{"formula": "TiF2", "sg": "Amm2, #38", "xc": "r2SCAN+U", "largest atom-resolved magnetic moment [μB]": 1.45, "saturation magnetization [T]": 0.00, "energy of the lowest non-ferromagnetic order relative to the ferromagnetic state [meV per magnetic atom]": -50}
{"formula": "Cs4Cl5", "sg": "Cmmm", "xc": "GGA-PBE", "V/N [A^3/atom]": 49}
{"formula": "LaHfNbO6", "sg": "C2", "xc": "GGA-PBE", "magnetic moment per atom [μB per atom]": 0.0}
{"formula": "NiScH4", "sg": "P4/mmm, #123", "xc": "r²SCAN", "mass per unit volume [g/cc]": 4.15, "atomization energy per atom [eV per atom]": 3.24, "density of states at the Fermi level [per eV per atom]": 0.32}
{"formula": "VTi4N5", "sg": "I4/mmm, #139", "xc": "r²SCAN", "E_form [eV per atom]": -1.8}
{"formula": "GaNaCs2As2", "sg": "Ibam, #72", "xc": "GGA-PBE", "mass per unit volume [g/cc]": 4.26, "energy relative to competing phases [meV per atom]": -37, "atomization energy per atom [eV per atom]": 2.35}
{"formula": "Nd3Tl5", "sg": "Cmcm", "xc": "GGA-PBE", "E_form [eV per atom]": -0.4}
{"formula": "Ni3CaB2", "sg": "P6_422, #181", "xc": "r²SCAN", "V/N [A^3/atom]": 11}
{"formula": "Mn2ZnO3", "sg": "Imm2, #44", "xc": "r²SCAN", "calculated band gap [eV]": 0.5}
{"formula": "Ga3Zn5Pt4", "sg": "P-43m, #215", "xc": "r²SCAN", "compression modulus [GPa]": 126}
{"formula": "MgBaAsH", "sg": "Pmn2_1, #31", "xc": "r²SCAN", "energy relative to competing phases [meV per atom]": 9}
{"formula": "Cu2Li2F7", "sg": "Cc, #9", "xc": "r²SCAN", "energy relative to competing phases [meV per atom]": 57}
{"formula": "SnPt2Mg2", "sg": "P4/mbm, #127", "xc": "r²SCAN", "V/N [A^3/atom]": 18}
{"formula": "MnNiK2Te3", "sg": "Cm, #8", "xc": "HSE", "calculated band gap [eV]": 1.1}
{"formula": "Al9Co2Ce", "sg": "P6/mmm, #191", "xc": "r²SCAN", "magnetic moment per atom [μB per atom]": 0.1}
{"formula": "Lu7P3S6", "sg": "P-31m, #162", "xc": "r²SCAN", "E_form [eV per atom]": -2.1}
{"formula": "Sr3MgTa2O9", "sg": "P-3m1", "xc": "r²SCAN", "E_form [eV per atom]": -3.3}
{"formula": "Rb3TaS4", "sg": "Pnma", "xc": "HSE", "V/N [A^3/atom]": 33}
{"formula": "Ag2ScSi2", "sg": "I4/mmm, #139", "case": "NSP calculation", "xc": "r²SCAN", "mass per unit volume [g/cc]": 6.04, "atomization energy per atom [eV per atom]": 4.07, "density of states at the Fermi level [per eV per atom]": 0.24}
{"formula": "LuBaF5", "sg": "P4/mmm, #123", "xc": "DD-r2SCANH with spin-orbit coupling", "calculated band gap [eV]": 11.3}
{"formula": "NbGdN2", "sg": "P6_3/mmc, #194", "xc": "GGA-PBE", "calculated band gap [eV]": 0.0}
{"formula": "Pt3Rh2Fe11", "sg": "Pm-3m, #221", "xc": "r²SCAN", "E_form [eV per atom]": -0.2}
{"formula": "Bi2ZnCa2", "sg": "Pmmn, #59", "xc": "r²SCAN", "mass per unit volume [g/cc]": 6.26, "energy relative to competing phases [meV per atom]": 15, "atomization energy per atom [eV per atom]": 2.82, "density of states at the Fermi level [per eV per atom]": 0.018}
{"formula": "SnCsI2Br perovskite", "sg": "P4/mmm, #123", "xc": "r2SCAN+rVV10", "V/N [A^3/atom]": 44}
{"formula": "W3O4Cl8", "sg": "P1, #1", "xc": "r²SCAN", "ε_elec from r2SCAN": 4.80}
{"formula": "PtSbI", "sg": "P4_2/mmc, #131", "xc": "r2SCAN+rVV10", "magnetic moment per atom [μB per atom]": 0.0}
{"formula": "ZrB", "sg": "Cmcm", "xc": "r²SCAN", "largest atom-resolved magnetic moment [μB]": 0.09, "saturation magnetization [T]": 0.10, "magnitude of the spin polarisation P at the Fermi energy [%]": 33, "energy of the lowest non-ferromagnetic order relative to the ferromagnetic state [meV per magnetic atom]": 3.1}
{"formula": "CsAuIBr2", "sg": "I4/mmm", "xc": "r2SCAN+rVV10", "V/N [A^3/atom]": 36}
{"formula": "Ru2NbZr", "sg": "Fm-3m, #225", "xc": "r²SCAN", "mass per unit volume [g/cc]": 9.72, "atomization energy per atom [eV per atom]": 6.63, "density of states at the Fermi level [per eV per atom]": 0.78}
{"formula": "Au4K3Te4", "sg": "P-6m2, #187", "case": "NSP calculation", "xc": "r2SCAN+rVV10", "V/N [A^3/atom]": 33}
{"formula": "EuLiSb", "sg": "Pnma, #62", "xc": "r2SCAN+rVV10", "compression modulus [GPa]": 39}
{"formula": "L21 GaVFe2", "xc": "r²SCAN", "V/N [A^3/atom]": 12}